Calculated properties

compound	space group	system	functional	remark	result
amorphous SiO2 surface bearing 4.1 OH groups per nm²	-	reaction O-H* + Hf(MeCp)2Me(OMe) → O-Hf(MeCp)2Me* + MeOH (Hf(MeCp)2Me(OMe) = methoxo(methyl)bis(methylcyclopentadienyl)hafnium) at a full inhibitor layer of butylphosphonic acid (bound by BuPO3H2 + OH* → PC4H10O3* + H2O; 3.4 per nm²), less one molecule per cell,, 1.45 nm² supercell	optB88-vdW//r2SCAN+rVV10	not checked against measurements; a spectator ligand has slipped on or left its metal; one patch of a glass that a learned potential made; the separated products may be too high; the slab has a lower form	reaction energy (from the separated reactants to the separated products) 0.48 eV
NH2- and NH-covered beta-phase Si3N4(0001) (6.0 and 6.0 per nm², respectively)	-	Cl atom (in Cl2Si; bonded to Si; one of 2 alike) of reacted SiCl2 (turned into Cl2H2NSi (with NH2 from the slab, on Si)), adsorbate coverage of 0.67 per nm²	HSE06 ΔSCF on r2SCAN+rVV10 geometries	its lab check passed, but had no case like this; other products may be lower	core-level Cl 2p3/2 binding energy (from the vacuum level of the adsorbate-free surface, calibrated to one measured line) 203.47 eV
gas-phase reaction SiBr4 + NH3 → SiBr3(NH2) + HBr	-	-	CCSD(T)//PBE0-D3(BJ)	not checked against measurements; the barrier from the reactants' complex may be much higher	activation enthalpy at 298 K (one step, from separated reactants) 61.1 kJ/mol
BN	F-43m	substitutional F impurity at the N site, charge state +1, 1 unpaired electron	HSE06	from a small supercell, whose images affect the defect strongly; rough, as an atom is too loosely held to be harmonic; rough, as its distortion may be an artifact of one k-point	stretching force constant between F and B (the nearest B) -4.0 eV/Å²; stretching force constant between F and B (the 2nd nearest B) -5.2 eV/Å²; stretching force constant between F and B (the 3rd nearest B) -3.0 eV/Å²; stretching force constant between F and B (the 4th nearest B) -2.3 eV/Å²
loss of one F atom from adsorbed SiClF to the surface, forming SiCl* and F*, on Si-terminated MoSi2(112) in the tetragonal phase	-	-	rev-vdW-DF2	not checked against measurements; the surface itself rearranges	reaction energy (each species adsorbed separately) -0.22 eV
bare WC(0001), ending in W	-	reaction Ru(EtCp)2 → C14H17Ru* + H* (by C-H scission; Ru(EtCp)2 = bis(ethylcyclopentadienyl)ruthenium), 0.88 nm² supercell	r2SCAN+rVV10	crowded by its periodic images	C-H distance at the transition state (a bond that the reaction breaks) 1.48 Å; lower bound on the transition state's imaginary frequency 1117 cm-1; zero-point correction to the transition-state energy (relative to the separated reactants) -0.40 eV
non-crystalline In–Ga–Zn oxide with [In]:[Ga]:[Zn] = 1:2:1	-	O atom (bonded to 2 In and 1 Ga; 3.30 Å from the defect) at an O vacancy (charge +2; the missing O was bonded to 1 In and 2 Ga; nearest metals In at 1.8 Å, Ga at 2.1 Å, Ga at 2.9 Å, Zn at 3.2 Å and Ga at 3.3 Å)	r²SCAN	such values missed their lab check; a learned potential made the glass	quadrupole coupling C_Q of ¹⁷O 5.46 MHz; field-gradient asymmetry η 0.30
amorphous indium gallium zinc oxide (In:Ga:Zn = 2:1:1 in atomic ratio) with interstitial oxygen	-	charge -2, as an oxide ion, with O bonded to Zn at 2.11 Å, In at 2.12 Å, In at 2.14 Å, In at 2.21 Å	r²SCAN	a learned potential made the glass	highest harmonic wavenumber of the defect's atoms, with the host held 546 cm-1; Bader charge of that O -1.29 e
non-crystalline In–Ga–Zn oxide with [In]:[Ga]:[Zn] = 4:2:3	-	O atom (bonded to 1 In and 2 Zn; to 2 In and 2 Zn without the defect; 2.80 Å from the defect) at an O vacancy holding one H (charge -1; as H on metal; the missing O was bonded to 1 In, 1 Ga and 1 Zn; nearest metals Zn at 1.8 Å, In at 1.8 Å, In at 2.8 Å, In at 2.9 Å and Ga at 3.1 Å)	r²SCAN	not checked against measurements; a learned potential made the glass; metals trap two of the electrons, and in HSE06 such forms are almost never as stable as charge +1; without the cell's charged background, about 0.2 eV higher per unit of positive charge; with the core hole its sign may differ	initial-state O 1s binding-energy shift (relative to its element's mean in the defect-free film) -0.37 eV; initial-state O 1s binding-energy shift (relative to the same atom without the defect) -0.09 eV
theta-Al2O3	-	oxygen divacancy, most stable configuration of each charge state	HSE06	not checked against measurements	relaxation volume (charge 0) -3.9 Å³; slope of the formation energy with tensile biaxial strain in the (001) plane (charge 0) 118 meV/%; slope of the formation energy with tensile strain under uniaxial stress along [100] (charge 0) -29 meV/%
the reaction CH3NH* → CH3N* + H* on Ni-terminated δ-Ni2Si(100) (axes b < a < c)	-	-	rev-vdW-DF2	not checked against measurements	reaction energy (each species adsorbed separately) 0.50 eV
gas-phase abstraction reaction of H atoms with ZrCl4 to give ZrCl3 and HCl	-	-	r2SCAN-D4//ωB97X-D3(BJ)	the same calculation in ωB97M-V missed its lab check on activation energies; the saddle lies below the separated products	activation enthalpy at 298 K (from separated reactants, doublet path) 39.7 kJ/mol